DFT results

Task: estimate the PBEsol result for Ti3NO2 (P-3m1).
Answer: formation energy from the elements -2.36 eV per atom

Task: estimate the r2SCAN result for Al4B3As7 (R3m).
Answer: formation energy from the elements -0.16 eV per atom

Q: What does r2SCAN give for In3Al2P4As (Imm2)?
A: The formation energy from the elements is -0.49 eV per atom.

Q: What does MACE-MPA-0 (machine-learned potential) give for Al4Ir4Mn2Nb4NiPt (I-42m, no. 121)?
A: The formation energy from the elements is -0.58 eV per atom.

Task: estimate the r2SCAN+rVV10 result for Bi2In2S3Te3 (Pm, no. 6).
Answer: formation energy from the elements -0.44 eV per atom

Q: What does SevenNet-l3i5 (machine-learned potential) give for PbSe4SnZn2 (R3m, no. 160) (remark: doubtful: this method may have relaxed the cell to another structure than the given one)?
A: The formation energy from the elements is -0.45 eV per atom.

Q: What does LDA give for AlIn2N3 (P3m1, no. 156) (remark: doubtful: it includes the strain energy of another functional's geometry)?
A: The formation energy from the elements is -0.62 eV per atom.

Q: What does WC give for CoNi (Pm-3m, no. 221) (remark: doubtful: it includes the strain energy of another functional's geometry)?
A: The formation energy from the elements is 0.16 eV per atom.

Q: What does PBEsol+D3(BJ) give for CdO3Sr2 (C2/m, no. 12) (remark: doubtful: it includes the strain energy of another functional's geometry)?
A: The formation energy from the elements is -2.45 eV per atom.

Q: What does PET-OMat-S (machine-learned potential) give for Cd3Se4Sn (I4/mmm, no. 139)?
A: The formation energy from the elements is -0.47 eV per atom.

Task: estimate the r2SCAN result for CdCrRu2Zn (Pmmn, no. 59) (remark: doubtful: it includes the strain energy of another functional's geometry).
Answer: formation energy from the elements 0.14 eV per atom

Q: What does BEEF-vdW give for SrCaAgMg (Cm) (remark: doubtful: it includes the strain energy of another functional's geometry)?
A: The formation energy from the elements is -0.15 eV per atom.

Task: estimate the r2SCAN+rVV10 result for As2SbTe3 (P-3m1, no. 164).
Answer: formation energy from the elements 0.01 eV per atom

Task: estimate the LDA result for In2NTi6 (P-3m1, no. 164) (remark: doubtful: it includes the strain energy of another functional's geometry).
Answer: formation energy from the elements -0.72 eV per atom

Task: estimate the WC result for Pb5S2SeTe2 (I4mm, no. 107) (remark: doubtful: it includes the strain energy of another functional's geometry).
Answer: formation energy from the elements -0.41 eV per atom

Task: estimate the r2SCAN result for As2In3P (Pm, no. 6) (Pm order with 44% unlike pairs).
Answer: formation energy from the elements -0.38 eV per atom

Q: What does r2SCAN give for InBiSb2O8 (I-4)?
A: The formation energy from the elements is -1.51 eV per atom.

Q: What does PBEsol give for Pt2S6SeTa2Te (Cm, no. 8)?
A: The formation energy from the elements is -0.62 eV per atom.

Task: estimate the r2SCAN result for Ta2MnPd9 (I4/mmm) (I4/mmm order with 56% unlike pairs).
Answer: formation energy from the elements -0.48 eV per atom

Q: What does r2SCAN+D3(BJ) give for GaS2Sb3Se2Te2 (Cm, no. 8)?
A: The formation energy from the elements is -0.29 eV per atom.

Q: What does PET-MAD-S 1.6 (machine-learned potential) give for Ag2CdCsF5 (Immm, no. 71)?
A: The formation energy from the elements is -1.98 eV per atom.

Q: What does r2SCAN give for Ag2CdGeS2Se2 (Fmm2, no. 42)?
A: The formation energy from the elements is -0.40 eV per atom.

Q: What does PBEsol give for BaBiPRu2 (I4mm, no. 107)?
A: The formation energy from the elements is -0.54 eV per atom.

Q: What does HSE06 give for Ni3PdSn3 (Cm, no. 8) (remark: doubtful: it includes the strain energy of another functional's geometry)?
A: The formation energy from the elements is -0.25 eV per atom.